First-principles data

- the reaction CH3CH2OH* → CH3CH2O* + H* on Ir(111) precovered with 2.9 PF3 per nm², 1.03 nm² cell: rev-vdW-DF2 O-H separation at the saddle point for the dissociating bond 1.45 Å, magnitude of the TS imaginary frequency with the slab atoms held fixed 901 cm⁻¹, transition-state net Bader charge of the adsorbate -0.17 e, ZPE(TS) − ZPE(reactant state) -0.22 eV